Calculations on Ga4P3As (#38) (at 3 gigapascals) with PBE (remark: doubtful) yield an electron band mass of 0.15 m_0.

Calculations on Al4N3P (#187) with r2SCAN+D3(BJ) yield an electron band mass of 0.26 m_0.

With PBEsol, we obtain for antifluorite Li2S (Fm-3m) an electron band mass of 0.40 m_0.

With PBE, we obtain for GeSc2Se2Te2 (#119) an electron band mass of 0.48 m_0.

With rev-vdW-DF2, we obtain for Sc2Ge2S5 (#164) an electron band mass of 0.38 m_0.

With PBEsol, we obtain for spinel CdAl2O4 (uniaxial [001] strain of +1.6%, laterally clamped) an electron band mass of 0.29 m_0.

Calculations on BiAlO3 (#194) with PBE+D3(BJ) yield an electron band mass of 0.27 m_0.

With PBEsol, we obtain for Sn2GeSiO8 (#3) an electron band mass of 0.23 m_0.

With PBEsol+D3, we obtain for In3GaTeSe3 (#6) (-1.5% biaxial strain parallel to (001)) an electron band mass of 0.10 m_0.

Calculations on ScGaAl2N4 (#6) (-0.8% biaxial strain parallel to (001)) with mBJ yield an electron band mass of 0.38 m_0.

With PBEsol, we obtain for MgZnO2 (#166) (sheared by +1.2% between the [11-20] and [1-100] axes) an electron band mass of 0.26 m_0.

Calculations on SnSiO4 (#65) (-1% biaxial strain parallel to (001)) with PBEsol+D3(BJ) yield an electron band mass of 0.28 m_0.

With PBEsol, we obtain for lanarkite (Pb2SO5) an electron band mass of 0.57 m_0.

Calculations on Mg2Cd2Se3Te (#156) with TASK yield an electron band mass of 0.22 m_0.

With LDA, we obtain for MgSn3O4 (#99) an electron band mass of 0.42 m_0.

With PBEsol, we obtain for K3LaCl6 (#225) an electron band mass of 0.51 m_0.

When SiO2 (amorphous) is measured, the electron mass is 0.5 m_e (film, tunnelling effective mass, thermally grown thin oxide, Fowler-Nordheim tunnelling). With SCAN, we obtain for orthorhombic tridymite (SiO2) (#20) (+2% biaxial strain parallel to (001)) an electron band mass of 0.55 m_0.

Calculations on Ga5InP6 (#156) (at the lattice parameters of Ga5InAs6) with PBEsol yield an electron band mass of 0.04 m_0.

With PBE, we obtain for La3Si2N3O4 (#71) (+2.25% biaxial strain parallel to (001)) an electron band mass of 0.51 m_0.

With PBE, we obtain for a sheet of GeSnI4 (+1.5% biaxial strain in its plane) an electron band mass of 0.26 m_0.

Calculations on NbVO5 (Cm) with r2SCAN yield an electron band mass of 1.47 m_0.

Calculations on K2Ag2SeTe (P4mm) with PBE+D3 yield an electron band mass of 0.15 m_0.

With GLLB-SC, we obtain for B2CS (#160) an electron band mass of 0.38 m_0.

With optB88-vdW, we obtain for In2Ga3P5 (#160) an electron band mass of 0.08 m_0.

With rev-vdW-DF2, we obtain for Cd2Sc2InGaO8 (C2/m) (-1% biaxial strain in the (010) plane) an electron band mass of 0.25 m_0.

With PBE, we obtain for cubic RbPbI3 (#221) an electron band mass of 0.18 m_0.

With PBE+D3(BJ), we obtain for Na2Sb2O3Se (#44) (remark: doubtful: the cell isn't fully relaxed) an electron band mass of 0.81 m_0.

Calculations on SnSi2Ge3 (Imm2) (-1% uniaxial strain along [010]) with PBEsol (remark: doubtful: the gap is so narrow that the bands may be inverted) yield an electron band mass of 0.28 m_0.

Calculations on NiTa2O6 (P-1) with PBEsol (remark: doubtful) yield an electron band mass of 2.95 m_0.

As measured, Cd2SnO4 (phase not stated) has an electron mass of 0.36 m_e (film, 7e+20 carriers per cm³, 298 K, degenerate n-type, sputtered, from real permittivity, optical Drude analysis). Calculations on inverse spinel Cd2SnO4 (Imma) with PBE (remark: doubtful: the gap is so narrow that the bands may be inverted) yield an electron band mass of 0.16 m_0.

Calculations on CuGaW2O8 (#3) ((100) biaxial strain, ε∥ = +1.5%, ε⊥ = 0) with PBEsol yield an electron band mass of 1.48 m_0.

Calculations on Ga5AlAs6 (#8) with PBE+D3 yield an electron band mass of 0.03 m_0.